DFT results

We ran PBEsol on C substituting for N in HfTiN (P3m1) (1 in 9) and found that its electronic DOS in a window of about ±0.4 eV centered on the Fermi energy is 0.773 states/eV per atom.

When SrPdSb(11-20) surface (P6_3/mmc) (t_film = 4.5 Å) is calculated with BEEF-vdW, the electronic DOS in a window of about ±0.4 eV centered on the Fermi energy is 0.803 states/eV per atom.

We ran r2SCAN+rVV10+SOC on NiCu6Zn (P4/mmm) and found that its electronic DOS in a window of about ±0.4 eV centered on the Fermi energy is 0.351 states/eV per atom.

We ran LDA on Ta replacing Hf (TaHf) (site 2 of 3) in Hf3TiIn (Cmcm) (16.7% Ta-doped) and found that its electronic DOS in a window of about ±0.4 eV centered on the Fermi energy is 1.023 states/eV per atom.

When Sc8B15C (P-6m2) is calculated with MS-B86bl, the electronic DOS in a window of about ±0.4 eV centered on the Fermi energy is 0.280 states/eV per atom.

We ran HISS on P replacing B (PB) in AlB2-type chromium diboride (6.25% P-doped) and found that its electronic DOS in a window of about ±0.4 eV centered on the Fermi energy is 0.167 states/eV per atom, its spin polarization P close to the Fermi level is 14.36 %, its M_tot per cell is 20.74 μB and its largest atomic spin magnetic moment is 2.738 μB.

When MgHfBi (I4/mmm) is calculated with r2SCAN, the electronic DOS in a window of about ±0.4 eV centered on the Fermi energy is 0.426 states/eV per atom.

When Se replacing Sb (SeSb) in In5NAs3Sb (R3m) (1 of 4 replaced) is calculated with r2SCAN+SOC, the electronic DOS in a window of about ±0.4 eV centered on the Fermi energy is 0.074 states/eV per atom.

We ran HISS on MnCoP6 (C2/m) and found that its electronic DOS in a window of about ±0.4 eV centered on the Fermi energy is 0.040 states/eV per atom, its spin polarization P close to the Fermi level is -81.50 % and its largest atomic spin magnetic moment is 2.175 μB.

When Te substituting for P in Sc2HfP2 (P4/mbm) (1 in 16) is calculated with N12-SX, the electronic DOS in a window of about ±0.4 eV centered on the Fermi energy is 0.514 states/eV per atom.

We ran HSE06 on BaAuCu (P-6m2) (remark: doubtful) and found that its electronic DOS in a window of about ±0.4 eV centered on the Fermi energy is 0.331 states/eV per atom.

We ran r2SCAN on Zr replacing Ta (ZrTa) (14-fold site) in Ta4Mo3 (I4/mmm) (1 of 20 replaced) and found that its electronic DOS in a window of about ±0.4 eV centered on the Fermi energy is 0.903 states/eV per atom.

When Ca substituting for Mg in Ba2MgAg2 (P4/mbm) (1 in 6) is calculated with PBEsol, the electronic DOS in a window of about ±0.4 eV centered on the Fermi energy is 0.711 states/eV per atom.

We ran WC on In replacing Sb (InSb) in Pt5SnSb (P4/mmm) (1 of 4 replaced) and found that its electronic DOS in a window of about ±0.4 eV centered on the Fermi energy is 0.325 states/eV per atom.

When Ca replacing Y (CaY) in YZn6Ga2 (P4/mmm) (1 of 4 replaced) is calculated with r2SCAN, the electronic DOS in a window of about ±0.4 eV centered on the Fermi energy is 0.220 states/eV per atom.

We ran r2SCAN+SOC on Pt replacing Pd (PtPd) (site 1 of 4) in Ca2Pd9Bi (P4/mmm) (1 of 18 replaced) and found that its electronic DOS in a window of about ±0.4 eV centered on the Fermi energy is 0.617 states/eV per atom.

We ran HSE06 on a neutral P vacancy in SrCuP (P-6m2) (24-atom cell) and found that its electronic DOS in a window of about ±0.4 eV centered on the Fermi energy is 0.273 states/eV per atom.

When Mg2Pd8Zn (P4/mmm) is calculated with HSE06, the electronic DOS in a window of about ±0.4 eV centered on the Fermi energy is 0.532 states/eV per atom.

When MgYAu2 (Fm-3m) is calculated with r2SCAN+rVV10, the electronic DOS in a window of about ±0.4 eV centered on the Fermi energy is 0.492 states/eV per atom.

We ran PBEsol on TaNbMo2Co10Al2 (Imm2) and found that its electronic DOS in a window of about ±0.4 eV centered on the Fermi energy is 0.861 states/eV per atom and its alloy formation enthalpy from the Amm2 parent compounds TaMoCo5Al and NbMoCo5Al is 0.087 meV atom⁻¹.

We ran r2SCAN on the neutral Sn vacancy (VSn) (next to 2 Au, 3 Cu, 1 In and 3 Sn) in Au2Cu3InSn6 (Cm) (calculated in a cell of 36 atoms) and found that its electronic DOS in a window of about ±0.4 eV centered on the Fermi energy is 0.367 states/eV per atom.

We ran SCAN+rVV10 on the neutral Ta vacancy (VTa) (4-fold site) in Ta5GaSi2 (I4/mcm) (calculated in a cell of 32 atoms) and found that its electronic DOS in a window of about ±0.4 eV centered on the Fermi energy is 0.381 states/eV per atom.

We ran HSE06 on the neutral Rh vacancy (VRh) (site 2 of 3) in La2HfRh4Ge3 (P-4m2) (calculated in a cell of 30 atoms) and found that its electronic DOS in a window of about ±0.4 eV centered on the Fermi energy is 0.450 states/eV per atom.

We ran r2SCAN+D3(BJ) on the neutral Ga vacancy (Vac_{Ga}) in NbV2Ga2 (C2/m) (calculated in a cell of 30 atoms) and found that its electronic DOS in a window of about ±0.4 eV centered on the Fermi energy is 0.684 states/eV per atom.